DFT results

When Rh3BiH (Pm-3m) is calculated with r²SCAN, the average partial charge on rhodium by Bader partitioning is -0.20 e, the average partial charge on bismuth by Bader partitioning is 0.72 e and the average partial charge on hydrogen by Bader partitioning is -0.13 e.
When rhombohedral Sn$_2$Ni$_2$ZrSc (R3m) is calculated with r²SCAN, the average partial charge on scandium by Bader partitioning is 1.56 e, the average partial charge on zirconium by Bader partitioning is 1.57 e, the average partial charge on nickel by Bader partitioning is -1.10 e and the average partial charge on tin by Bader partitioning is -0.47 e.
We ran r2SCAN+rVV10 on trigonal La$_2$CaN (P-3m1) and found that its average partial charge on lanthanum by Bader partitioning is 0.97 e and its average partial charge on nitrogen by Bader partitioning is -1.87 e.
We ran r2SCAN+U on triclinic RuCuF$_6$ (P-1) and found that its average partial charge on copper by Bader partitioning is 1.47 e, its average partial charge on ruthenium by Bader partitioning is 2.25 e and its average partial charge on fluorine by Bader partitioning is -0.62 e.
We ran r²SCAN on monoclinic LuNaAs$_2$O$_7$ (C2) and found that its average partial charge on sodium by Bader partitioning is 0.90 e, its average partial charge on lutetium by Bader partitioning is 2.30 e, its average partial charge on arsenic by Bader partitioning is 2.88 e and its average partial charge on oxygen by Bader partitioning is -1.28 e.
We ran r²SCAN on L12 ZrIr3 (Pm-3m) and found that its average partial charge on zirconium by Bader partitioning is 1.86 e and its average partial charge on iridium by Bader partitioning is -0.62 e.
When tetragonal AuFeHf$_2$ (P4/mmm) is calculated with r²SCAN, the average partial charge on hafnium by Bader partitioning is 1.38 e, the average partial charge on iron by Bader partitioning is -1.23 e and the average partial charge on gold by Bader partitioning is -1.54 e.
We ran r²SCAN on Y5Ge3S (P63/mcm) and found that its average partial charge on yttrium by Bader partitioning is 1.60 e, its average partial charge on germanium by Bader partitioning is -2.16 e and its average partial charge on sulfur by Bader partitioning is -1.53 e.